Relaxed structures from a DFT study of O on C's site next to a vacancy of C in SiC (P63mc)

They can include metastable forms and reference structures, such as a clean host or a free molecule. Learned potentials proposed many of the starting structures, and made any amorphous part.

A periodic cell (C78OSi80, charge +3, net moment 1 μB), relaxed in HSE06:
159
Lattice="-6.1558 10.6622 0 7.6948 -2.6655 -10.0772 -12.3116 -5.3311 0" pbc="T T T"
Si 4.616 -2.673 -10.075
Si 3.08 0.002 -10.071
C -6.15 -5.331 -8.19
C -3.068 -5.33 -8.191
C -4.612 -2.659 -8.191
C -1.54 -2.666 -8.194
C 1.544 -2.664 -8.189
C 4.626 -2.677 -8.188
C -7.679 -2.633 -8.19
C -9.215 0.012 -8.199
C -6.098 0.048 -8.226
C -3.088 0.007 -8.203
C 0.001 0.004 -8.189
C 3.085 0.011 -8.187
C -10.736 2.664 -8.19
C -7.624 2.693 -8.226
C -1.576 2.671 -8.185
C 1.533 2.676 -8.19
C -6.153 5.32 -8.204
C -3.09 5.294 -8.186
C 0.001 5.327 -8.187
Si -5.916 1.916 -8.097
Si -4.609 -6.219 -7.565
Si -6.153 -3.551 -7.565
Si -3.079 -3.555 -7.56
Si 0.005 -3.529 -7.553
Si -4.612 -0.892 -7.566
Si -1.516 -0.897 -7.553
Si 1.549 -0.879 -7.558
Si 4.621 -0.888 -7.562
Si -7.67 -0.841 -7.575
Si -9.18 1.776 -7.575
Si 3.086 1.794 -7.562
Si -7.694 4.449 -7.566
Si 1.55 4.452 -7.56
Si -3.075 7.121 -7.551
Si 0.022 7.106 -7.561
Si -2.956 1.684 -7.472
Si 0.014 1.771 -7.548
Si -1.528 4.447 -7.54
Si -4.636 4.593 -7.474
C -7.695 -6.222 -5.672
C -3.075 -3.553 -5.664
C -9.229 -3.537 -5.672
C -6.154 -3.549 -5.672
C -10.761 -0.881 -5.668
C -4.627 -0.857 -5.665
C -1.543 -0.887 -5.664
C 1.537 -0.886 -5.669
C -7.667 -0.838 -5.677
C -12.292 1.775 -5.67
C -9.176 1.776 -5.677
C -0.009 1.78 -5.662
C -10.765 4.442 -5.672
C -7.671 4.418 -5.666
C -1.537 4.441 -5.655
C -6.155 7.105 -5.665
C -3.081 7.095 -5.667
C -3.112 1.77 -5.637
C -4.64 4.414 -5.639
O -6.138 1.787 -5.396
Si -6.156 -5.332 -5.059
Si -7.686 -2.653 -5.056
Si 3.079 0.006 -5.056
Si -10.755 2.669 -5.055
Si -1.531 7.994 -5.054
Si -10.768 -2.658 -5.041
Si -4.623 -2.674 -5.036
Si -1.541 -2.667 -5.032
Si -12.297 0.005 -5.038
Si -9.229 0.002 -5.038
Si -6.15 -0.044 -4.984
Si -3.074 -0.027 -5.009
Si 0.003 -0.001 -5.035
Si -7.729 2.693 -4.985
Si -4.595 2.677 -4.97
Si -1.523 2.68 -5.011
Si -9.243 5.33 -5.036
Si -6.176 5.349 -5.011
Si -3.057 5.334 -5.016
Si -4.614 8.002 -5.037
C -9.242 -5.33 -3.171
C -10.774 -2.663 -3.156
C -7.694 -2.649 -3.172
C -12.309 -0.003 -3.154
C -9.23 0.002 -3.154
C -0.004 -0.002 -3.153
C -13.855 2.656 -3.171
C -10.758 2.658 -3.172
C -12.317 5.327 -3.169
C -4.619 7.996 -3.155
C -4.62 -2.669 -3.146
C -6.152 0.008 -3.138
C -3.079 -0.005 -3.137
C -7.686 2.665 -3.138
C -4.62 2.663 -3.132
C -1.542 2.663 -3.139
C -9.237 5.33 -3.146
C -6.16 5.332 -3.139
C -3.083 5.326 -3.145
C -7.697 7.995 -3.147
Si -7.71 -4.432 -2.581
Si -12.309 3.536 -2.581
Si -10.779 -4.44 -2.535
Si -12.307 -1.777 -2.516
Si -9.238 -1.777 -2.528
Si -6.158 -1.784 -2.519
Si -3.078 -1.787 -2.509
Si -13.848 0.883 -2.53
Si -10.773 0.885 -2.527
Si -7.703 0.884 -2.505
Si -4.608 0.882 -2.495
Si -1.534 0.883 -2.509
Si -15.391 3.555 -2.543
Si -9.24 3.556 -2.518
Si -6.156 3.565 -2.496
Si -3.069 3.558 -2.5
Si -10.786 6.211 -2.532
Si -7.703 6.224 -2.51
Si -4.618 6.226 -2.514
Si -6.157 8.885 -2.519
C -12.309 3.508 -0.688
C -13.888 6.245 -0.688
C -10.789 -4.438 -0.64
C -12.312 -1.779 -0.624
C -9.236 -1.775 -0.63
C -6.159 -1.775 -0.627
C -13.854 0.872 -0.638
C -10.772 0.885 -0.629
C -7.694 0.889 -0.62
C -4.617 0.888 -0.614
C -1.543 0.882 -0.619
C -9.234 3.549 -0.627
C -15.387 3.556 -0.645
C -6.156 3.555 -0.616
C -3.079 3.553 -0.617
C -10.815 6.194 -0.595
C -7.715 6.214 -0.616
C -4.622 6.221 -0.624
C -9.247 8.87 -0.615
C -6.161 8.881 -0.625
Si -12.399 5.281 -0.181
Si -13.853 2.641 -0.061
Si -15.412 5.343 -0.062
Si -10.775 -2.665 -0.008
Si -7.698 -2.655 -0.033
Si -12.312 -0.005 -0.007
Si -9.234 -0.001 -0.009
Si -6.155 0.004 -0.001
Si -0.002 -0.004 -0.004
Si -10.766 2.657 -0.032
Si -7.691 2.665 -0.001
Si -1.539 2.661 0
Si -9.25 5.317 -0.008
Si -6.162 5.335 0
Si -3.083 5.332 -0.002
Si -10.792 7.988 -0.008
Si -7.699 7.993 0.001
Si -4.618 7.998 -0.013

A periodic cell (C78OSi80, charge +2), relaxed in HSE06:
159
Lattice="-6.1558 10.6622 0 7.6948 -2.6655 -10.0772 -12.3116 -5.3311 0" pbc="T T T"
Si -6.142 -5.34 -10.075
Si 1.543 -2.665 -10.076
Si -0.005 0.003 -10.07
Si 3.082 -0.002 -10.071
Si 1.537 2.667 -10.075
C -3.063 -5.36 -8.177
C -6.149 -5.331 -8.187
C -7.703 -2.658 -8.19
C -1.551 -2.659 -8.189
C 1.533 -2.673 -8.191
C 4.633 -2.667 -8.189
C -4.634 -2.641 -8.188
C -9.216 0.03 -8.202
C -3.108 0.016 -8.193
C -0.015 0.006 -8.186
C 3.074 -0.001 -8.188
C -6.228 0.057 -8.236
Si -6.496 1.966 -8.181
C -10.719 2.669 -8.179
C -4.714 2.698 -8.23
C -1.586 2.668 -8.185
C 1.527 2.675 -8.188
C -6.176 5.3 -8.203
C -3.09 5.33 -8.191
C -0.003 5.332 -8.19
Si -6.163 -3.548 -7.565
Si -3.085 -3.534 -7.552
Si -0.016 -3.546 -7.562
Si -7.701 -0.878 -7.575
Si -1.558 -0.874 -7.558
Si 1.528 -0.886 -7.561
Si 4.617 -0.888 -7.563
Si -4.66 -0.83 -7.575
Si -3.158 1.786 -7.571
Si -0.028 1.783 -7.557
Si 3.068 1.779 -7.564
Si -4.631 4.443 -7.569
Si -1.552 4.443 -7.56
Si 1.527 4.447 -7.557
Si -3.076 7.105 -7.564
Si 0.01 7.099 -7.554
Si -4.618 -6.217 -7.547
Si -9.266 1.741 -7.462
Si -7.688 4.51 -7.46
C -7.694 -6.224 -5.675
C -9.236 -3.542 -5.673
C -6.16 -3.546 -5.674
C -3.086 -3.547 -5.662
C -10.768 -0.888 -5.663
C -1.552 -0.882 -5.662
C 1.532 -0.887 -5.673
C -7.684 -0.84 -5.675
C -4.646 -0.839 -5.67
C -12.294 1.771 -5.668
C -3.138 1.779 -5.667
C -0.02 1.779 -5.663
C -10.766 4.44 -5.662
C -4.649 4.414 -5.666
C -1.545 4.442 -5.665
C -6.168 7.102 -5.674
C -3.084 7.096 -5.673
C -9.206 1.773 -5.612
C -7.681 4.427 -5.613
O -6.171 1.789 -5.359
Si -6.158 -5.33 -5.056
Si -7.695 -2.653 -5.057
Si 3.077 0.002 -5.061
Si -4.624 7.995 -5.059
Si -1.534 7.989 -5.058
Si -4.634 -2.654 -5.043
Si -1.545 -2.659 -5.036
Si -9.241 -0.018 -5.011
Si -6.164 -0.03 -4.982
Si -3.082 0.005 -5.03
Si -0.002 0.002 -5.038
Si -10.782 2.677 -5.014
Si -7.719 2.681 -4.959
Si -4.593 2.691 -4.977
Si -1.554 2.67 -5.036
Si 1.531 2.659 -5.038
Si -9.255 5.342 -5.013
Si -6.146 5.349 -5.01
Si -3.079 5.325 -5.039
Si 0 5.325 -5.037
C -9.221 -5.34 -3.18
C -4.618 -2.656 -3.158
C -7.694 -2.645 -3.182
C -12.306 -0.012 -3.152
C -13.839 2.649 -3.182
C -12.298 5.33 -3.18
C -3.081 5.324 -3.154
C -7.696 7.996 -3.151
C -4.63 7.984 -3.183
C -10.768 -2.678 -3.145
C -9.233 -0.002 -3.137
C -6.157 0.01 -3.133
C -3.075 0.003 -3.145
C 0.011 -0.002 -3.145
C -10.771 2.665 -3.141
C -7.693 2.666 -3.119
C -4.622 2.666 -3.128
C -1.541 2.661 -3.147
C -9.232 5.333 -3.142
C -6.156 5.331 -3.137
Si -7.676 -4.429 -2.591
Si -15.391 3.526 -2.593
Si -10.747 -4.461 -2.518
Si -12.304 -1.789 -2.514
Si -9.234 -1.784 -2.521
Si -6.157 -1.783 -2.517
Si -3.076 -1.776 -2.518
Si -13.846 0.876 -2.535
Si -10.778 0.885 -2.513
Si -7.703 0.883 -2.492
Si -4.605 0.885 -2.498
Si -1.526 0.884 -2.512
Si -12.318 3.556 -2.538
Si -9.246 3.562 -2.5
Si -6.154 3.565 -2.489
Si -3.067 3.556 -2.505
Si -10.772 6.226 -2.53
Si -7.696 6.225 -2.51
Si -4.613 6.222 -2.519
Si -6.153 8.882 -2.528
C -15.39 3.482 -0.737
C -13.794 6.256 -0.735
C -10.697 -4.487 -0.586
C -12.288 -1.8 -0.614
C -9.228 -1.777 -0.627
C -6.154 -1.773 -0.624
C -13.84 0.859 -0.642
C -10.773 0.889 -0.623
C -7.694 0.889 -0.612
C -4.607 0.887 -0.614
C -1.508 0.879 -0.614
C -3.07 3.546 -0.617
C -12.321 3.558 -0.644
C -9.239 3.555 -0.617
C -6.156 3.553 -0.61
C -10.757 6.227 -0.641
C -7.695 6.218 -0.619
C -4.616 6.213 -0.623
C -9.23 8.885 -0.624
C -6.15 8.877 -0.63
Si -13.86 2.638 -0.064
Si -15.234 5.238 -0.141
Si -12.302 5.352 -0.06
Si -10.74 -2.693 -0.002
Si -7.694 -2.671 -0.035
Si -12.304 -0.012 -0.005
Si -9.237 0.001 -0.002
Si -3.06 -0.004 0
Si -10.784 2.669 -0.008
Si -18.425 5.314 -0.003
Si -9.237 5.334 0.001
Si -3.075 5.326 -0.005
Si -10.77 7.998 -0.006
Si -7.693 7.995 -0.005
Si -4.611 7.995 -0.036

A periodic cell (C78OSi80, charge +1, net moment 1 μB), relaxed in HSE06:
159
Lattice="-6.1558 10.6622 0 7.6948 -2.6655 -10.0772 -12.3116 -5.3311 0" pbc="T T T"
Si -3.045 -5.355 -10.071
Si -6.136 -5.342 -10.073
Si 1.546 -2.66 -10.075
Si 4.638 -2.67 -10.075
Si -0.008 0.003 -10.07
Si 3.085 -0.001 -10.071
Si -10.726 2.646 -10.072
Si -1.552 2.67 -10.074
Si 1.533 2.663 -10.073
C -3.038 -5.36 -8.177
C -6.13 -5.342 -8.186
C -7.698 -2.672 -8.19
C 1.549 -2.651 -8.19
C 4.647 -2.669 -8.189
C -4.631 -2.638 -8.187
C -1.549 -2.648 -8.189
C -9.25 -0.041 -8.2
C -3.118 0.023 -8.192
C -0.019 0.003 -8.186
C 3.083 0 -8.188
C -6.245 0.077 -8.23
C -10.683 2.647 -8.177
C -4.757 2.704 -8.218
C -1.599 2.668 -8.183
C 1.514 2.653 -8.187
C -3.084 5.336 -8.19
C -0.003 5.324 -8.189
C -6.137 5.374 -8.202
Si -6.666 2.047 -8.104
Si -4.584 -6.235 -7.554
Si -6.154 -3.556 -7.566
Si -3.077 -3.544 -7.558
Si 0 -3.524 -7.565
Si -7.703 -0.887 -7.582
Si -1.568 -0.87 -7.56
Si 1.535 -0.877 -7.562
Si 4.63 -0.891 -7.564
Si -4.68 -0.818 -7.581
Si -3.19 1.797 -7.575
Si -0.039 1.776 -7.558
Si 3.068 1.777 -7.564
Si -1.553 4.445 -7.561
Si 1.522 4.424 -7.56
Si -4.634 4.454 -7.576
Si -3.068 7.111 -7.565
Si 0.038 7.096 -7.558
Si -9.167 1.691 -7.497
Si -7.613 4.467 -7.507
C -7.69 -6.224 -5.675
C -9.236 -3.542 -5.673
C -6.158 -3.549 -5.673
C -3.083 -3.546 -5.664
C -10.772 -0.894 -5.662
C -1.555 -0.879 -5.663
C 1.534 -0.883 -5.672
C -7.685 -0.845 -5.675
C -4.649 -0.838 -5.671
C -12.291 1.769 -5.668
C -3.143 1.782 -5.666
C -0.024 1.778 -5.663
C -10.759 4.436 -5.664
C -4.649 4.421 -5.666
C -1.546 4.442 -5.664
C -6.164 7.112 -5.673
C -3.081 7.1 -5.673
C -9.205 1.763 -5.615
C -7.674 4.433 -5.623
O -6.166 1.788 -5.35
Si -6.15 -5.334 -5.056
Si -7.693 -2.653 -5.056
Si 3.081 0.002 -5.058
Si -4.621 7.998 -5.057
Si -1.53 7.989 -5.057
Si -4.631 -2.655 -5.047
Si -1.544 -2.658 -5.039
Si -9.243 -0.015 -5.015
Si -6.167 -0.027 -4.986
Si -3.087 0.007 -5.034
Si -0.004 0.002 -5.039
Si -10.771 2.667 -5.023
Si -7.726 2.687 -4.973
Si -4.599 2.695 -4.98
Si -1.558 2.671 -5.038
Si 1.529 2.659 -5.038
Si -9.241 5.339 -5.024
Si -3.081 5.326 -5.04
Si 0.001 5.325 -5.038
Si -6.152 5.352 -5.017
C -9.222 -5.338 -3.178
C -4.618 -2.656 -3.159
C -7.693 -2.646 -3.18
C -12.307 -0.01 -3.151
C -13.84 2.653 -3.179
C -12.3 5.33 -3.178
C -3.08 5.326 -3.154
C -7.696 7.997 -3.151
C -4.627 7.986 -3.18
C -10.769 -2.677 -3.147
C -9.235 -0.004 -3.137
C -6.158 0.011 -3.135
C -3.076 0.004 -3.147
C 0.009 -0.003 -3.147
C -10.772 2.666 -3.143
C -7.695 2.668 -3.123
C -4.622 2.67 -3.129
C -1.541 2.661 -3.147
C -9.234 5.334 -3.144
C -6.156 5.334 -3.138
Si -7.678 -4.429 -2.579
Si -15.391 3.53 -2.58
Si -10.751 -4.458 -2.518
Si -12.304 -1.786 -2.513
Si -9.234 -1.783 -2.519
Si -6.156 -1.781 -2.518
Si -3.076 -1.776 -2.518
Si -13.846 0.881 -2.53
Si -10.778 0.888 -2.513
Si -7.705 0.886 -2.495
Si -4.606 0.887 -2.5
Si -1.526 0.884 -2.511
Si -12.318 3.558 -2.533
Si -9.247 3.563 -2.502
Si -6.158 3.567 -2.492
Si -3.066 3.557 -2.505
Si -10.775 6.225 -2.527
Si -7.698 6.224 -2.511
Si -4.614 6.221 -2.518
Si -6.152 8.881 -2.525
C -15.397 3.494 -0.724
C -13.808 6.258 -0.723
C -10.713 -4.475 -0.6
C -12.288 -1.794 -0.614
C -9.226 -1.774 -0.626
C -6.149 -1.766 -0.629
C -13.844 0.87 -0.638
C -10.775 0.893 -0.622
C -7.694 0.891 -0.614
C -4.603 0.889 -0.616
C -1.506 0.876 -0.614
C -3.067 3.545 -0.617
C -12.326 3.563 -0.64
C -9.242 3.557 -0.617
C -6.157 3.55 -0.612
C -10.77 6.226 -0.635
C -7.699 6.215 -0.618
C -4.618 6.205 -0.625
C -9.229 8.884 -0.625
C -6.15 8.874 -0.629
Si -15.268 5.26 -0.114
Si -7.688 -2.659 -0.024
Si -12.308 -0.006 -0.002
Si -9.238 0.004 0
Si -13.868 2.654 -0.041
Si -10.792 2.675 -0.006
Si -3.073 5.325 -0.003
Si -12.324 5.352 -0.035
Si -10.771 7.999 -0.004
Si -7.692 7.993 -0.002
Si -4.613 7.984 -0.024

A periodic cell (C78OSi80, charge -1, net moment 1 μB), relaxed in HSE06:
159
Lattice="-6.1558 10.6622 0 7.6948 -2.6655 -10.0772 -12.3116 -5.3311 0" pbc="T T T"
Si -3.054 -5.351 -10.057
Si -6.138 -5.338 -10.071
Si -7.688 -2.665 -10.076
Si -4.617 -2.668 -10.074
Si -1.544 -2.665 -10.076
Si 1.543 -2.662 -10.074
Si 4.633 -2.668 -10.072
Si -0.009 0.001 -10.074
Si 3.083 0.001 -10.073
Si -10.739 2.652 -10.059
Si 1.536 2.662 -10.074
C -6.137 -5.339 -8.186
C -3.05 -5.332 -8.179
C -7.699 -2.673 -8.187
C 4.626 -2.667 -8.187
C -4.623 -2.642 -8.185
C -1.547 -2.649 -8.19
C 1.544 -2.643 -8.19
C -9.269 -0.058 -8.195
C -6.215 0.038 -8.223
C -3.107 0.019 -8.193
C -0.017 0 -8.188
C 3.081 0.003 -8.188
C -10.745 2.642 -8.181
C 1.516 2.644 -8.188
C -4.683 2.703 -8.221
C -1.572 2.663 -8.185
C -3.079 5.342 -8.188
C -0.007 5.322 -8.189
C -6.129 5.392 -8.195
Si -6.783 2.14 -7.994
Si -4.578 -6.24 -7.568
Si -6.151 -3.552 -7.57
Si -3.079 -3.556 -7.567
Si 0 -3.534 -7.569
Si -7.693 -0.869 -7.591
Si -1.568 -0.875 -7.565
Si 1.536 -0.877 -7.564
Si 4.628 -0.89 -7.566
Si -4.686 -0.823 -7.591
Si -9.127 1.737 -7.565
Si -3.176 1.804 -7.589
Si -0.029 1.774 -7.563
Si 3.073 1.78 -7.566
Si -7.615 4.375 -7.566
Si -4.637 4.438 -7.588
Si -1.551 4.443 -7.567
Si 1.528 4.424 -7.565
Si -3.077 7.113 -7.567
Si 0.026 7.102 -7.565
C -7.692 -6.222 -5.673
C -9.234 -3.542 -5.67
C -6.157 -3.549 -5.673
C -3.083 -3.544 -5.667
C -10.776 -0.896 -5.664
C -1.549 -0.881 -5.664
C 1.537 -0.881 -5.67
C -7.681 -0.842 -5.673
C -4.64 -0.847 -5.672
C -12.303 1.77 -5.67
C -3.127 1.779 -5.669
C -0.018 1.776 -5.663
C -10.761 4.437 -5.67
C -4.649 4.413 -5.667
C -1.547 4.44 -5.666
C -6.161 7.114 -5.671
C -3.086 7.1 -5.671
C -9.221 1.762 -5.637
C -7.679 4.444 -5.638
O -6.113 1.756 -5.305
Si -6.146 -5.335 -5.056
Si -4.625 -2.655 -5.051
Si -7.69 -2.647 -5.054
Si -4.623 7.998 -5.051
Si -1.534 7.989 -5.053
Si -1.543 -2.662 -5.043
Si -9.244 0 -5.033
Si -6.154 -0.027 -4.99
Si -3.084 0.005 -5.041
Si -0.003 0.001 -5.037
Si 3.082 0.005 -5.049
Si -10.766 2.661 -5.039
Si -7.722 2.683 -5.036
Si -4.592 2.683 -4.986
Si -1.555 2.668 -5.042
Si 1.532 2.662 -5.037
Si -9.23 5.333 -5.041
Si -6.164 5.343 -5.034
Si -3.088 5.321 -5.045
Si 0 5.327 -5.043
C -9.224 -5.336 -3.169
C -7.693 -2.651 -3.174
C -4.617 -2.658 -3.16
C -12.309 -0.008 -3.155
C -13.844 2.657 -3.174
C -7.691 2.664 -3.153
C -1.539 2.662 -3.15
C -12.303 5.331 -3.175
C -9.234 5.334 -3.152
C -3.08 5.327 -3.157
C -7.696 7.997 -3.153
C -4.624 7.99 -3.172
C -10.769 -2.676 -3.146
C -9.236 -0.005 -3.144
C -6.155 0.002 -3.132
C -3.075 0.003 -3.15
C 0.008 -0.002 -3.146
C -10.775 2.666 -3.15
C -4.613 2.67 -3.128
C -6.154 5.334 -3.145
Si -7.681 -4.433 -2.552
Si -15.39 3.537 -2.551
Si -10.751 -4.456 -2.502
Si -12.304 -1.783 -2.513
Si -9.232 -1.781 -2.515
Si -6.156 -1.784 -2.512
Si -3.077 -1.778 -2.519
Si -13.847 0.885 -2.525
Si -10.776 0.889 -2.517
Si -7.704 0.888 -2.508
Si -4.607 0.887 -2.502
Si -1.528 0.885 -2.511
Si -12.316 3.558 -2.525
Si -9.241 3.558 -2.519
Si -6.16 3.563 -2.507
Si -3.066 3.559 -2.504
Si -10.773 6.222 -2.526
Si -7.697 6.22 -2.517
Si -4.615 6.22 -2.518
Si -6.152 8.881 -2.519
C -15.396 3.508 -0.697
C -13.817 6.25 -0.698
C -10.728 -4.468 -0.596
C -12.295 -1.788 -0.619
C -9.227 -1.775 -0.625
C -6.149 -1.768 -0.627
C -13.845 0.876 -0.64
C -10.775 0.892 -0.625
C -7.695 0.891 -0.621
C -4.607 0.89 -0.618
C -1.518 0.881 -0.619
C -6.158 3.549 -0.62
C -3.068 3.549 -0.617
C -12.322 3.562 -0.637
C -9.238 3.555 -0.626
C -10.767 6.226 -0.64
C -7.696 6.216 -0.623
C -4.618 6.206 -0.628
C -9.23 8.885 -0.626
C -6.152 8.876 -0.627
Si -7.688 -2.666 -0.002
Si -13.866 2.664 -0.004
Si -10.792 2.675 -0.005
Si -15.294 5.276 -0.014
Si -12.323 5.347 -0.004
Si -9.244 5.335 0.001
Si -10.771 7.995 0
Si -7.691 7.994 0
Si -4.61 7.987 -0.003

A periodic cell (C78OSi80), relaxed in HSE06:
159
Lattice="-6.1558 10.6622 0 7.6948 -2.6655 -10.0772 -12.3116 -5.3311 0" pbc="T T T"
Si 0 -5.311 -10.056
Si 1.534 -2.663 -10.05
Si 4.629 -2.654 -10.057
Si 0.008 -0.015 -10.076
Si 3.078 0.004 -10.076
Si 0.004 5.356 -10.067
Si -3.076 5.551 -9.201
C -6.15 -5.296 -8.187
C -3.103 -5.325 -8.186
C -7.693 -2.661 -8.189
C -4.617 -2.658 -8.187
C -1.553 -2.656 -8.186
C 1.491 -2.581 -8.171
C 4.664 -2.574 -8.176
C -9.203 0 -8.193
C -6.15 -0.016 -8.189
C -3.08 -0.006 -8.189
C -0.009 0.019 -8.19
C 3.077 0.022 -8.184
C -4.617 2.629 -8.228
C -1.545 2.642 -8.233
C -10.76 2.677 -8.194
C -7.69 2.664 -8.192
C 1.542 2.673 -8.196
C -6.247 5.345 -8.186
C 0.092 5.346 -8.197
Si -4.665 4.467 -7.707
Si -1.493 4.475 -7.717
Si -4.628 -6.21 -7.562
Si -3.085 -3.55 -7.551
Si -0.014 -3.537 -7.557
Si -7.683 -0.892 -7.553
Si -1.539 -0.884 -7.553
Si 4.632 -0.84 -7.551
Si -9.228 1.776 -7.565
Si -6.158 1.758 -7.566
Si -3.078 1.769 -7.566
Si 0 1.783 -7.573
Si 3.081 1.789 -7.555
Si -7.73 4.444 -7.556
Si 1.575 4.449 -7.561
Si 0.011 7.126 -7.57
Si -3.077 7.23 -7.629
Si -6.15 -3.537 -7.55
Si -4.613 -0.894 -7.544
Si 1.524 -0.846 -7.549
C -1.555 4.455 -5.755
C -7.694 -6.205 -5.654
C -9.226 -3.542 -5.654
C -10.765 -0.887 -5.669
C -7.687 -0.889 -5.654
C -1.54 -0.886 -5.655
C 1.538 -0.869 -5.657
C -12.31 1.781 -5.677
C -9.231 1.774 -5.669
C -6.149 1.768 -5.669
C -3.079 1.769 -5.674
C -0.004 1.788 -5.679
C -10.776 4.442 -5.661
C -7.703 4.437 -5.66
C -4.609 4.45 -5.746
C -6.167 7.117 -5.661
C -3.082 7.11 -5.715
C -6.151 -3.55 -5.643
C -3.082 -3.556 -5.645
C -4.613 -0.902 -5.636
Si -10.773 2.659 -5.052
Si -4.613 2.677 -5.071
Si -1.545 2.683 -5.077
Si -6.149 5.329 -5.074
Si -3.082 5.334 -5.108
Si -0.011 5.328 -5.083
Si -4.617 8.003 -5.062
Si -1.543 7.996 -5.069
Si -9.233 -5.32 -5.034
Si -6.155 -5.33 -5.038
Si -7.686 -2.657 -5.014
Si -4.614 -2.676 -4.997
Si -1.546 -2.659 -5.019
Si -9.231 -0.002 -5.039
Si -6.15 -0.011 -5.013
Si -3.076 -0.007 -5.015
Si -0.003 0.011 -5.038
Si -7.691 2.657 -5.047
Si 1.539 2.672 -5.044
Si -9.236 5.325 -5.042
C -10.772 -2.666 -3.155
C -12.321 -0.008 -3.18
C -9.231 -0.007 -3.152
C 0 0.005 -3.151
C -7.688 2.649 -3.158
C -13.858 2.656 -3.173
C -10.773 2.651 -3.16
C -4.617 2.665 -3.17
C -1.544 2.669 -3.177
C -6.154 5.325 -3.172
C -3.083 5.328 -3.194
C -4.615 7.997 -3.168
C -9.229 -5.329 -3.145
C -7.677 -2.663 -3.114
C -4.613 -2.708 -3.065
C -6.146 -0.027 -3.116
C -3.083 -0.02 -3.119
C -12.31 5.316 -3.13
C -9.233 5.312 -3.134
C -7.708 8.001 -3.121
Si -10.77 6.167 -2.551
Si -10.771 -4.44 -2.52
Si -7.696 -4.44 -2.515
Si -12.317 -1.78 -2.534
Si -9.234 -1.781 -2.513
Si -13.859 0.877 -2.546
Si -10.778 0.871 -2.534
Si -7.689 0.872 -2.511
Si -4.615 0.888 -2.503
Si -1.542 0.891 -2.519
Si -12.318 3.522 -2.536
Si -9.228 3.52 -2.531
Si -6.152 3.549 -2.531
Si -15.389 3.55 -2.529
Si -3.081 3.557 -2.541
Si -7.687 6.22 -2.529
Si -4.615 6.218 -2.544
Si -6.153 8.888 -2.522
Si -6.13 -1.8 -2.401
Si -3.097 -1.795 -2.405
O -10.773 5.88 -0.743
C -10.755 -4.44 -0.626
C -12.314 -1.775 -0.635
C -9.242 -1.78 -0.626
C -13.859 0.877 -0.642
C -10.78 0.875 -0.635
C -7.702 0.886 -0.623
C -4.617 0.895 -0.609
C -1.526 0.905 -0.628
C -12.315 3.519 -0.64
C -9.235 3.524 -0.638
C -15.379 3.551 -0.632
C -6.16 3.555 -0.632
C -3.082 3.557 -0.638
C -13.807 6.222 -0.623
C -7.733 6.223 -0.634
C -4.627 6.22 -0.64
C -6.14 8.888 -0.633
C -6.13 -1.791 -0.492
C -9.251 8.881 -0.499
Si -12.303 -5.326 -0.006
Si -13.851 -2.655 -0.004
Si -10.777 -2.662 0
Si -12.318 -0.006 -0.005
Si -9.237 -0.006 0
Si -13.859 2.641 -0.002
Si -10.774 2.636 0
Si -16.922 2.666 -0.006
Si -15.377 5.327 0
Si -12.347 5.255 -0.007
Si -9.198 5.261 -0.012
Si -6.163 5.329 -0.006
Si -3.086 5.327 -0.007
